- α-quartz silica (P3$_2$21), $\mathrm{H_{i}}$-$\mathrm{Mg_{Si}}$ associate, charge 0, spin 1/2, about C1 symmetry, nucleus: O with 2 Si at 1.61 Å, 2.62 Å from the atom with the most spin: HSE06 hybrid DFT isotropic ¹⁷O hyperfine constant A$_{iso}$ -6.22 MHz, electron–nuclear dipolar coupling constant T for ¹⁷O (A∥ = A$_{iso}$ + 2T) -2.49 MHz, ¹⁷O quadrupolar coupling constant C$_Q$ -5.28 MHz, EFG asymmetry (V$_{xx}$ − V$_{yy}$)/V$_{zz}$ 0.23, Voronoi atomic spin population ρ 0.013 electrons, s-projected spin magnetization within the atom's PAW sphere 0.001 electrons